First-principles data

amorphous InGaZnO4 with one O atom replaced by N, on O site, pre-defect bond distances to Ga/In/In = 1.82/2.10/2.11 Å by HSE06 (relaxed in HSE06) (remark: a learned potential made the glass; not checked against measurements, and a related check on crystals missed; one site in one model) → transition level below conduction band (+1/0) 1.39 eV, transition level below conduction band (0/-1) 0.20 eV, transition level above valence band (+1/-1) 1.63 eV, transition level above valence band (+1/0) 1.03 eV, transition level above valence band (0/-1) 2.23 eV
PbPd2Lu2 (space group P4/mbm, tetragonal), geometry optimized at the r²SCAN level by r2SCAN + Boltzmann transport with a constant mean free path (remark: this method missed its lab check; the bands' parts of the mean Hall coefficient nearly cancel, so unequal scattering could change even its sign) → apparent carrier density from the size of the mean Hall coefficient at 295 K 24.3 ×10²² cm⁻³, Hall mobility at 295 K per nm of mean free path 0.176 cm²/(V s)
hydrogen-terminated germanium (100) 2×1 surface with one hydrogen atom on every dimer atom, ordered monolayer of the alkene C8H8 (Ge-H* + R-CH=CH2 → Ge-CH2CH2R*, R = phenyl), grafting density 3.13 molecules/nm², 2 per simulation cell by rev-vdW-DF2 (remark: this kind of calculation missed its lab check) → monolayer thickness (from the uncoated surface's top atom to the molecules', not counting H) 5.9 Å
dissociation of Mo(NH3)Cl* into MoCl* and NH3* on Mo/N-terminated β-Mo2N(001) by harmonic transition-state theory on rev-vdW-DF2 (remark: this method missed its lab check on barriers) → log10 of the forward rate constant in s⁻¹ (200 °C) 4.3, log10 of the forward rate constant in s⁻¹ (300 °C) 5.8, log10 of the forward rate constant in s⁻¹ (400 °C) 6.8
vacant O site in a stack of non-crystalline Al2O3 between Ru(0001) contacts, distance to the outermost electrode plane 7.5 Å, interface 2, in am-Al2O3, coordination 3 Al, sheet density 10.5×10¹³ cm⁻² by LAK (remark: one site in one model) → number of Bader electrons that the electrode gains from the defect 1.58
free-standing (010) slab of polar orthorhombic (Pca21) ZrO2 with 6 cation layers, polar c axis, coverage of 1 HF per 27 Å² on each face by r2SCAN+rVV10 (remark: the same calculation in HSE06 missed its lab check; sensitive to the arrangement of H; the k-mesh can miss a band edge) → ionisation energy (from the bulk band edge, mean of both faces) 8.20 eV
gas-phase dissociation SiCl3(dmp) → SiCl3 + dmp, dmp: 3-dimethylaminopropyl by ωB97M-V//ωB97X-D3(BJ) (remark: not checked against measurements) → bond dissociation energy at 0 K 4.04 eV
gas-phase dissociation GaMe2(iBu)⁻ → GaMe(iBu) + CH3⁻ by ωB97M-V//ωB97X-D3(BJ) (remark: not checked against measurements; the ion is at best metastable) → dissociation energy at 0 K 3.05 eV
a-SiO2 with an OH site density of 4.1 sites/nm², reaction O-[C3H9Si]* + AlCl3 → O-AlCl2* + [C3H9Si]Cl at a full inhibitor layer of (dimethylamino)trimethylsilane (bound by SiMe3(NMe2) + H* → SiC3H9* + C2H7N; 2.8 per nm²), less one molecule per cell,, slab cell with a surface area of 1.45 nm² by r2SCAN+rVV10 (remark: not checked against measurements; one patch of a glass that a learned potential made; the slab has a lower form) → transition-state energy (relative to the separated reactants) 0.05 eV, activation barrier (from the adsorbed state) 1.55 eV, reaction energy (from the separated reactants to the adsorbed products) -0.65 eV, reaction energy (from the separated reactants to the separated products) -0.64 eV
ZrTe (space group P-6m2), r2SCAN structure by r2SCAN + spin-orbit coupling (remark: its Fermi surface is small, so slight doping could change this greatly) → product ρλ of resistivity and mean free path (constant mean free path, along a) 208 ×10⁻¹⁶ Ω m², product ρλ of resistivity and mean free path (constant mean free path, along c) 137 ×10⁻¹⁶ Ω m², product ρλ of resistivity and mean free path (constant mean free path, from the conductivity's mean over directions) 177 ×10⁻¹⁶ Ω m²
SiGe cluster model Si(GeH3)2(OH)-H undergoing Si-H oxidation by H2O2 in water, extra explicit H2O: 3, etchant: 1 mol/L, reaction type: multistep oxidation by r2SCAN-D4/SMD//B3LYP-D4 (remark: this method missed its lab check; in ωB97M-V/SMD it lies below a neighboring minimum, so is no barrier from that side) → Gibbs energy of the first transition state relative to the separated reactants (Si-O forms and H transfer, 25 °C) 65.6 kJ/mol
α-Al2O3 (space group R-3c, rhombohedral), C–F defect pair (CAl–FO), q = +2 by r2SCAN → Bader charge of O (mean over 2 atoms 1.6 Å from the defect's centre) -1.38 e, Bader charge of Al (one atom 2.2 Å from the defect's centre) 2.52 e, Bader charge of O (one atom 2.3 Å from the defect's centre) -1.64 e, Bader charge of O (one atom 2.4 Å from the defect's centre, the lower in value of 2 sorts there) -1.64 e, Bader charge of O (one atom 2.4 Å from the defect's centre, the higher in value of 2 sorts there) -1.38 e, Bader charge of Al (one atom 2.5 Å from the defect's centre) 2.52 e
non-polar orthorhombic HfO2 (space group Pbcn) doped with 6.25 cat.% Al and charge-balanced by oxygen vacancies on 1.56% of oxygen sites, on a (111) polar-phase template at +3% epitaxial strain, in its own energetically favored orientation, one Hf30Al2O63 quasirandom configuration by r2SCAN+rVV10 (remark: not checked against measurements) → shortest edge of the pseudocubic cell 4.985 Å, middle edge of the pseudocubic cell 5.168 Å, longest edge of the pseudocubic cell 5.549 Å
Ni3Mg2Si (space group R-3m, rhombohedral), orientation-averaged, single crystal, diffuse surface scattering (p = 0) by r2SCAN + a Boltzmann size-effect model (remark: not checked against measurements; its bulk resistivity comes from a calculation that missed its lab check) → square-wire resistivity at 295 K (5 nm wide) 66.6 μΩ cm, square-wire resistivity at 295 K (10 nm wide) 42.3 μΩ cm, square-wire resistivity at 295 K (20 nm wide) 29.8 μΩ cm, square-wire resistivity at 295 K (50 nm wide) 22.3 μΩ cm
oxidation of the Ge–S bond in the GeS2 cluster model GeH2(OH)-SGeH3 by H2O2 in aqueous solution, extra explicit H2O: 3, etchant: 1 mol/L, reaction type: multistep oxidation by B3LYP-D4/C-PCM (remark: this method missed its lab check; leaves out a competing branch in which the oxidant splits; B3LYP-D4 and ωB97M-V disagree, so the saddle may be misplaced) → Gibbs energy rise at 25 °C (between the two points that set ωB97M-V's barrier) 112.1 kJ/mol
SiH2(CH3)2(ads) → SiH(CH3)2(ads) + H(ads) on the Cu(111) surface by harmonic transition-state theory on RPBE//rev-vdW-DF2 (remark: the reactant is unbound in this method, so this means little) → log10 of the forward rate constant in s⁻¹ (200 °C) 11.8, log10 of the forward rate constant in s⁻¹ (300 °C) 12.0, log10 of the forward rate constant in s⁻¹ (400 °C) 12.1
reaction CuI(g) + SiH4(g) → Cu(SiH3)(g) + HI(g) by CCSD(T)//ωB97X-D3(BJ) (remark: not checked against measurements; the saddle lies below the separated products; its basis overbinds saddles with such heavy atoms, so the barrier is probably too low) → activation enthalpy at 298 K (from separated reactants, singlet path) 68.3 kJ/mol
wurtzite GaN (space group P63mc, hexagonal), Mg–vacancy defect pair (MgGa–VN), charge +2, atom: N with 3 Ga at 1.90 to 1.94 Å and 1 Mg at 1.97 Å, 2.0 Å from the defect by HSE06 ΔSCF on r2SCAN geometries (remark: such values missed their lab check) → core-level N 1s binding-energy shift (relative to the perfect crystal) 0.15 eV
gaseous Ru(CO)4(NH3)⁺, doublet, cation of: amminetetracarbonylruthenium by ωB97X-D3(BJ) → Hirshfeld charge on the Ru atom 0.31 e, least positive Hirshfeld charge on one carbonyl ligand 0.08 e, most positive Hirshfeld charge on one carbonyl ligand 0.10 e, Hirshfeld charge on the ammine ligand 0.32 e, Hirshfeld spin population on the Ru atom 0.68, lowest Hirshfeld spin population on one carbonyl ligand 0.06
amorphous In-Ga-Zn oxide (In:Ga:Zn = 3:2:1), 102 O atoms, defect-free, quenched sample 2 by r2SCAN (remark: not checked against measurements; a learned potential made the glass) → mean initial-state O 1s binding-energy shift (of the 11 bonded to 3 In and 1 Ga, relative to the mean of all) 0.26 eV, mean initial-state O 1s binding-energy shift (of the 9 bonded to 3 In and 1 Zn, relative to the mean of all) 0.19 eV, mean initial-state O 1s binding-energy shift (of the 4 bonded to 4 In, relative to the mean of all) 0.05 eV, mean initial-state O 1s binding-energy shift (of the 12 bonded to 1 In and 2 Ga, relative to the mean of all) 0.13 eV, mean initial-state O 1s binding-energy shift (of the 3 bonded to 1 In, 2 Ga and 1 Zn, relative to the mean of all) 0.18 eV, mean initial-state O 1s binding-energy shift (of the 11 bonded to 1 In, 1 Ga and 1 Zn, relative to the mean of all) -0.49 eV
CH3OH* decomposition to CH2OH* + H* on the Si termination of C49-TiSi2(021) in the a < c < b cell setting by rev-vdW-DF2 (remark: not checked against measurements) → reaction energy (each species adsorbed separately) -0.61 eV
β-Ga2O3 (space group C2/m), Mo on Ga's site, charge +3, on the Ga site with 4 O at 1.84 to 1.87 Å, atom: O with 1 Mo at 1.76 Å and 1 Ga at 2.19 Å, 1.8 Å from the defect by r2SCAN ΔSCF (remark: such values missed their lab check) → core-level O 1s binding-energy shift (relative to the same site in the perfect crystal) 2.11 eV, core-level O 1s binding-energy shift (relative to the mean over O's sites in the perfect crystal) 2.21 eV, initial-state part of the O 1s shift (relative to the same site in the perfect crystal) 2.60 eV, final-state (screening) part of the O 1s shift (relative to the same site in the perfect crystal) -0.49 eV
Au (space group Fm-3m), Hf on Au's site at the top of the slip by 1/6[11-2] on (111) by PBEsol on r2SCAN geometries (remark: not checked against measurements) → segregation energy (on the site nearest the fault plane, negative if bound) 0.060 eV, segregation energy (on the lowest site near the fault, negative if bound) -0.010 eV
one H atom on free-standing monolayer h-BN with a divacancy, at the transition state for passing through by HSE06-D3(BJ) on r2SCAN+rVV10 geometries → net spin moment 1 μB, calculated gap between the filled and empty levels at Γ (in a periodic sheet of 70 atoms) 2.38 eV